[PET-MAD-S 1.6+D3(BJ) (machine-learned potential)] Ga4Te2SeS (space group P3m1), +2.4% biaxial strain in the (0001) plane, other dimensions held: E_strained − E_unstrained = 9.649 meV/atom, mean biaxial stress (tension positive) = 2.350 GPa
[PBEsol] ordered Cd₀.₂₅Mg₀.₅Zn₀.₂₅Te (space group P4̄2m, No. 111), +2% [100] uniaxial strain: E_strained − E_unstrained = 0.978 meV/atom, uniaxial normal stress (compression negative) = 0.526 GPa
[PET-OMAD-S (machine-learned potential)] ZnSnO3 (space group R3c), +3% biaxial strain in the (0001) plane: E_strained − E_unstrained = 19.77 meV/atom, mean biaxial stress (tension positive) = 9.368 GPa
[Stillinger-Weber (force field)] ordered ZnSe₀.₅Te₀.₅ (space group R3m, No. 160), under biaxial strain of +2.4% in the (0001) plane, other dimensions fixed: E_strained − E_unstrained = 15.67 meV/atom, mean biaxial stress (tension positive) = 3.722 GPa
[PET-OMat-S (machine-learned potential)] Mg₂YbSb₂ (space group P3̄m1, No. 164), under biaxial strain of +1.5% in the (0001) plane, other dimensions fixed (remark: doubtful: it relaxed to a cell whose proportions differ from the given one's by over 8%): E_strained − E_unstrained = 4.505 meV/atom, mean biaxial stress (tension positive) = 1.730 GPa
[r2SCAN+rVV10] PbSbAsO₆ (space group P3̄1c, No. 163), (0001) biaxial strain, ε = -2.4% (remark: doubtful: it includes the strain energy of another functional's geometry): E_strained − E_unstrained = 8.216 meV/atom
[PET-OMat-S (machine-learned potential)] La₂Se₂HI (space group Pmm2, No. 25), (100) biaxial strain, ε = +2%: E_strained − E_unstrained = 3.147 meV/atom, mean biaxial stress (tension positive) = 0.800 GPa
[MACE-MPA-0 (machine-learned potential)] IrWO₄ (space group Pmmm, No. 47), uniaxially strained by +1% along [100], zero transverse strain (remark: doubtful: it relaxed to a cell whose proportions differ from the given one's by over 8%): E_strained − E_unstrained = 1.506 meV/atom, uniaxial normal stress (compression negative) = 4.076 GPa
[PBE] Cd₃Se₂Te (space group P3m1, No. 156), under +2.4% shear between [11̄00] and [112̄0]: E_strained − E_unstrained = 0.913 meV/atom, τ = 0.377 GPa
[MACE-MPA-0 (machine-learned potential)] ordered Ga₂.₅Al₀.₅NP₂ (space group Cm, No. 8), uniaxially strained by -3% along [010], zero transverse strain: E_strained − E_unstrained = 6.502 meV/atom, uniaxial normal stress (compression negative) = -3.958 GPa
[PET-OMat-S+D3(BJ) (machine-learned potential)] GaAl3N4 (space group Cm), +1.2% biaxial strain in the (001) plane: E_strained − E_unstrained = 3.661 meV/atom, mean biaxial stress (tension positive) = 4.489 GPa
[LDA] Y₃C₂Br (space group P3̄m1, No. 164), (0001) biaxial strain, ε = -0.75%: E_strained − E_unstrained = 1.565 meV/atom, mean biaxial stress (tension positive) = -1.761 GPa
[MACE-MPA-0+D3(BJ) (machine-learned potential)] GeSi2O6 (space group C222), +2.25% biaxial strain in the (001) plane: E_strained − E_unstrained = 5.481 meV/atom, mean biaxial stress (tension positive) = 2.667 GPa
[GFN1-xTB (tight binding)] ordered Ge₀.₁₂₅Si₀.₈₇₅ (space group I4̄2m, No. 121), (001) biaxial strain, ε = -1%: E_strained − E_unstrained = 1.831 meV/atom, mean biaxial stress (tension positive) = -1.327 GPa
[SevenNet-0+D3(BJ) (machine-learned potential)] In4TeSeS2 (space group R3m), +1.12% shear strain between [1-100] and [0001]: E_strained − E_unstrained = -0.229 meV/atom, τ = -0.031 GPa
[PET-OMat-S (machine-learned potential)] Ni₂PAsS₂ (space group P2₁, No. 4), (001) biaxial strain, ε = +1%: E_strained − E_unstrained = 1.876 meV/atom, mean biaxial stress (tension positive) = 2.016 GPa
[CHGNet 0.3.0+D3(BJ) (machine-learned potential)] Sr2TiSnO6 (space group I4/m), +1.6% uniaxial strain along [001], other dimensions held: E_strained − E_unstrained = 2.695 meV/atom, uniaxial normal stress (compression negative) = 4.119 GPa
[rigid-ion Morse (force field)] MgZnSiGeO6 (space group R3), +1% uniaxial strain along [0001]: E_strained − E_unstrained = 0.901 meV/atom, uniaxial normal stress (compression negative) = 3.050 GPa
[PET-MAD-S 1.6 (machine-learned potential)] wurtzite GaN (space group P6₃mc, No. 186), uniaxially strained by +2% along [11̄00], zero transverse strain: E_strained − E_unstrained = 4.806 meV/atom, uniaxial normal stress (compression negative) = 6.701 GPa
[r2SCAN] SnZrS₂Se₂, nanosheet, under an in-plane biaxial strain of -1%: E_strained − E_unstrained = 2.200 meV/atom, mean in-plane stress (σxx + σyy)/2 (negative in compression) = -0.869 N/m
[MACE-MPA-0 (machine-learned potential)] ordered Sn₀.₅Si₀.₅C (space group P4̄m2, No. 115), under biaxial strain of +2.4% in the (001) plane, other dimensions fixed: E_strained − E_unstrained = 15.03 meV/atom, mean biaxial stress (tension positive) = 7.274 GPa
[AM05] SnTe₂ (space group Fd3̄m, No. 227), (001) biaxial strain, ε = -3% (remark: doubtful: it includes the strain energy of another functional's geometry): E_strained − E_unstrained = 11.88 meV/atom
[PBE] PtNa₂ (space group P6₃/mmc, No. 194), (101̄0) biaxial strain, ε = +0.5%: E_strained − E_unstrained = 0.056 meV/atom, mean biaxial stress (tension positive) = 0.218 GPa
[GFN1-xTB (tight binding)] ordered W₀.₅Mo₀.₅Se₂ (space group P6̄m2, No. 187), (0001) biaxial strain, ε = +1.2%: E_strained − E_unstrained = 3.083 meV/atom, mean biaxial stress (tension positive) = 2.052 GPa